| Formula | Space group | Functional | Result |
|---|---|---|---|
| As1 Be1 Ge1 P1 | Cc, no. 9 | DFT-HSE06 | volume 18.5 Å³ per atom |
| SmCo2B2 | I4/mmm | r2SCAN+rVV10 | density 7.93 g/cm³; energy above competing phases -48 meV/atom; states at Fermi level 0.32 per eV per atom |